Compound & Case & Functional & Remark & Shortest non-bonded adsorbate Mg to surface Cl distance [angstrom] \\
\hline
MgCp2 adsorbed on Ge(100)-(2×1), with one Cl on each dimer atom & molecular adsorption, coverage 0.78 nm⁻² & r2SCAN+rVV10 & at best metastable, as a reacted form is lower in r2SCAN+rVV10 & 3.92 \\
MgCp2 adsorbed on Si(100)-(2×1), with one Cl on each dimer atom & molecular adsorption, coverage 0.85 nm⁻² & r2SCAN+rVV10 & - & 4.02 \\